With r²SCAN, we obtain for ordered Hf₀.₄Zr₀.₆Ge (Pnma, #62) a bulk modulus K of 134 GPa.

Calculations on anti-CdI2-type Ti₂O with r²SCAN yield a shear modulus of 121 GPa and an elastic modulus of 301 GPa.

Calculations on Sr₇Zn₅Si₅ (P6̄m2, #187) with r2SCAN+rVV10 yield a shear modulus of 26 GPa and an elastic modulus of 65 GPa.

Calculations on Nd₂CdTe₄ (Fd3̄m, #227) with r²SCAN yield a bulk modulus K of 42 GPa.

With r²SCAN, we obtain for ordered Hf₀.₂₅Ti₀.₇₅N (Pm3̄m, #221) an E_form of -1.91 eV/atom.

With r²SCAN, we obtain for Th₂CAs (R3̄m, #166) an E_form of -1.01 eV/atom.

With r²SCAN, we obtain for CsIr₂Ge₂ (I4/mmm, #139) a cell volume per atom of 25.0 Å³ per atom.

Calculations on Mn₇(As₃O₆)₂(OH)₈ (R3̄, #148) (scheme: MBD-FI, parts: layers) with HSE06+MBD-FI (on r2SCAN+U+rVV10's structures) yield a HSE06+MBD-FI exfoliation energy of 7.3 meV/Å^2.

Calculations on Tl2Rh2O7 (Fd-3m) with r²SCAN yield an E_form of -0.90 eV/atom.

Calculations on Y3ScS6 (Ia-3) with r²SCAN yield a shear modulus of 30 GPa and an elastic modulus of 79 GPa.

Calculations on Ca₁₀As₂S₇ (Cmc2₁, #36) with HSE06 yield a theoretical energy band gap of 1.41 eV.

With r2SCAN+rVV10, we obtain for Rb₂CeS₃ (C2/m, #12) a total magnetic moment per atom of 0.00 μB per atom.